Simulation summary

crystal, space group, system, functional, remark, specific surface energy [J/m²], measured
(010) Al2Cu surface, Cmmm, 5.8 Å film, DFT (LDA), doubtful: it includes the strain energy of another functional's geometry, 1.33, -
Cd2PI, P3m1, "(11-20) surface, 4.3 Å film", DFT (PBEsol), -, 0.21, -
(010) CuCoV surface, Imm2, 3.5 Å film, r²SCAN+rVV10, -, 3.10, -
Bi2TeSe, R-3m, "(11-20) surface, 4.7 Å film", PET-OMat-S (machine-learned potential), -, 0.22, -
(100) Ga3SbS4 surface, I4/mmm, 5.5 Å film, SevenNet-0 (machine-learned potential), -, -0.05, -
(0001) D019 Co3Nb surface, -, 8.3 Å film, PET-OMat-S (machine-learned potential), -, 2.34, -
(001) MnAs surface, Pnma, 6.0 Å film, DFT (PBEsol), -, 1.60, -
wurtzite ZnSe, P63mc, "(11-20) surface, 4.0 Å film", DFT (LDA), -, 0.43, "ZnSe (F-43m): surface energy 0.6 J/m² ((110) face, fracture energy, fracture experiments)"
LiBi, P4/mmm, "(110) surface, 11.8 Å film", optB86b-vdW, doubtful: it includes the strain energy of another functional's geometry, 0.48, -
TiO2(B), C2/m, "(100) surface, 11.7 Å film", DFT (PBE), -, 0.68, "TiO2 (rutile, P42/mnm): mean surface energy 2.2 J/m² (calorimetry)"
(010) Hg3Cd2Se2Te3 surface, Cm, 9.2 Å film, DFT (PBE), -, 0.14, -
(11-20) AgCo surface, P-6m2, 6.7 Å film, DFT (PBEsol), -, 1.29, -
HfReSi, P-62m, "(10-10) surface, 6.0 Å film", optB88-vdW, doubtful: it includes the strain energy of another functional's geometry, 2.94, -
(11-20) AlB2-type VB2 surface, -, 6.0 Å film, MACE-MPA-0 (machine-learned potential), -, 3.12, -
(10-10) HgS surface, P63mc, 10.8 Å film, DFT (PBEsol), -, 0.33, -
(10-10) wurtzite ZnTe surface, -, 3.8 Å film, PET-MAD-S 1.6 (machine-learned potential), -, 0.27, "ZnTe (F-43m): surface energy 0.56 J/m² ((110) face, fracture energy, fracture experiments)"